compound & case & method & remark & reaction barrier measured from the adsorbed reactant [eV] \\
\hline
the reaction SiN(C(CH3)(NCH3))(CH3)* → Me-amd* + Si* on Ru(0001) & Me-amd: N,N'-dimethylacetamidinate & optB88-vdW//rev-vdW-DF2 & the same calculation in rev-vdW-DF2 missed its lab check & 0.23 \\
dissociation step *MoO2(CH3)Cl → *MoO2Cl + *CH3 on the (111) facet of Mo & - & r2SCAN+rVV10//rev-vdW-DF2 & the same calculation in rev-vdW-DF2 missed its lab check & 0.04 \\